DFT results

| formula | method | distance to the nearest Ir atom (at its lowest site) [Å] | height above the clean surface's outermost atom (at its lowest site) [Å] | Bader charge (at its lowest site) [e] | magnitude of its Hirshfeld spin moment (at its lowest site) [μB] | energy in the hcp hollow less that in the fcc hollow [eV] |
|---|---|---|---|---|---|---|
| Zr/Ir(111) (single adatom) | r2SCAN+rVV10 | 2.50 | 1.95 | 1.48 | 0.00 | -0.257 |